r²SCAN+rVV10 predicts that one Zn atom on free-standing pristine monolayer 1T-SnS2 (where it lands) has a Zn magnetic moment (Hirshfeld) of 0.00 Bohr magnetons and a spin moment of the whole cell (N↑ − N↓) of 0 Bohr magnetons.